Simulation summary

formula, space group, theory, result
Nb2VFe5B2, P4/mbm, r2SCAN, energy of formation -0.23 eV/atom
triclinic RuMo2Se4, "P1, triclinic", r2SCAN, mean Bader basin volume (Ru) 14.6 Å³; mean Bader basin volume (Mo) 13.5 Å³; mean Bader basin volume (Se) 27.6 Å³